DFT results

The (001) surface of LiBaIr (P4/nmm) was studied in r2SCAN+rVV10, where its valence band maximum below the vacuum level equals 2.31 eV.